DFT results

## ZrTiGe [I4/mmm], (001) surface, 22.3 Å film
HISS results
calculated band gap: 0.00 eV

## Heusler ScPt₂In
LDA results
calculated band gap: 0.00 eV